DFT results

crystal; space group; system; functional; remark; substitution energy [eV]
trigonal TlPdYb; P31m, no. 157; Zn dopant on a Tl site (Zn_{Tl}), 1 in 9; r2SCAN-L; doubtful: it includes the strain energy of another functional's geometry; -0.14
orthorhombic Ga₄As₃Sb; Pmm2, no. 25; Ge dopant on an As site (Ge_{As}) (site 1 of 2), 1 in 12; PBEsol; doubtful; 0.79
Ag2HgGeSe2Te2; C2; Cd substituting for Hg, 1 in 4; PBEsol; doubtful: it includes the strain energy of another functional's geometry; -0.52
rhombohedral TaLaCa₂O₆; R-3, no. 148; Mo dopant on a Ta site (Mo_{Ta}), 1 in 7; r2SCAN+D3(BJ)-ATM; -; 4.20
trigonal Zn₃Cd₅S₃Se₅; P3m1, no. 156; Te dopant on a S site (Te_{S}) (site 1 of 3), 1 in 9; HSE06; doubtful: it includes the strain energy of another functional's geometry; 0.27
YNiIn; P31m; Ti substituting for Y, 1 in 9; r2SCAN+SOC; doubtful: it includes the strain energy of another functional's geometry; 1.02
tetragonal Co₃Ti₂Y; P4/mmm, no. 123; vanadium dopant on a Ti site, 1 in 8; SOGGA; doubtful: it includes the strain energy of another functional's geometry; 1.63
D022 Al₃Nb; -; Au dopant on a Nb site (Au_{Nb}), 1 in 9; PET-OMAD-S (machine-learned potential); -; 1.73
cubic Co₃V; Pm-3m, no. 221; Fe dopant on a Co site (Fe_{Co}), 1 in 24; r²SCAN; doubtful: the cells may be in different spin or electronic states, so their differences needn't come from the stated change; -1.35
tetragonal SnZnCu₂S₄; I-4, no. 82; Bi dopant on a Cu site (Bi_{Cu}) (site 1 of 2), 1 in 10; HSE06; doubtful: it includes the strain energy of another functional's geometry; 4.15
rhombohedral NbZrPb₂O₆; R3m, no. 160; In dopant on a Pb site (In_{Pb}) (site 1 of 2), 1 in 8; r²SCAN; -; -0.84
SrBi2Al2O7; R32; Sn substituting for Bi, 1 in 8; r²SCAN; -; 0.30
hexagonal Au₂Nb; P6/mmm, no. 191; In dopant on a Nb site (In_{Nb}), 1 in 9; optB86b-vdW; doubtful: it includes the strain energy of another functional's geometry; 1.07
rhombohedral TaTiCN; R3m, no. 160; B dopant on a C site (B_{C}), 1 in 7; MACE-MPA-0 (machine-learned potential); -; 0.32
PdNiGe; P4/nmm; As substituting for Ni, 1 in 8; HSE06; -; 3.48
monoclinic VNi₂PO₇; Cm, no. 8; Cr dopant on a Ni site (Cr_{Ni}), 1 in 6; r²SCAN; -; -2.29